Compound; Space group; System; Theory; Remark; Result
SrCoNiP2; C2; -; DFT-PBEsol; -; "DOS within ~0.4 eV of E_F 0.751 states/eV per atom; spin polarisation near the Fermi level -1.55 %; maximum atom-resolved spin moment 0.350 μ_B; energy relative to the I-4m2 ordering -10.03 meV/atom"
B4NP2As; Pmm2; -; AM05; -; theoretical energy gap 0.2 eV
LiZn2ScO4; I-42m; -; DFT-PBEsol; -; "C13 97.00 GPa; C33 139.9 GPa; C44 50.00 GPa; ν (Hill average) 0.364"
W4SeTe7; P3m1; -; rSCAN; doubtful; hole eff. mass (directional harmonic avg.) 1.286 m₀
ZrMnGe; I4/mmm; +0.75% uniaxial strain along [001]; DFT (LDA); -; "DOS within ~0.2 eV of E_F 0.831 states/eV per atom; spin polarisation near the Fermi level 37.65 %; maximum atom-resolved spin moment 1.282 μ_B"
Hf2ZrTiN4; C2/m; -3% biaxial strain in the (100) plane; DFT (r2SCAN); -; "DOS within ~0.2 eV of E_F 0.334 states/eV per atom; E_strain 33.51 meV/atom; mean in-plane stress σ_∥ (positive = tensile) -16.45 GPa"
Ba3LiMg4; P4/mmm; -; r2SCAN+D3(BJ); -; DOS within ~0.2 eV of E_F 0.859 states/eV per atom
Mo3RuIrPt; Amm2; +2.4% uniaxial strain along [001]; DFT (r2SCAN); -; "unit-cell edge length a 8.910 Å; b lattice parameter 2.733 Å; c lattice constant 14.80 Å; volumetric mass density 14.31 g cm⁻³; average nearest-neighbor distance ⟨d_NN⟩ 2.725 Å; d_min(Pt–first shell) 2.733 Å"